Within optB88-vdW//rev-vdW-DF2, C₂H₅(ads) on Rh(211) (remark: the same calculation in rev-vdW-DF2 missed its lab check) is found to have a formation energy referenced to gas-phase CH₄ and H₂ of 0.60 eV.